Pd3Pt3Ga2 (Pmmm) was studied in r2SCAN meta-GGA, where its Fermi-level density of states g(E$_F$) in the presence of SOC equals 0.76 per eV per atom.
Sc$_4$Hf$_2$Al$_3$N$_3$ (C2/c, monoclinic) was studied in r2SCAN meta-GGA, where its Fermi-level density of states g(E$_F$) in the presence of SOC equals 0.35 per eV per atom and its cohesive energy with SOC equals 5.67 eV atom⁻¹.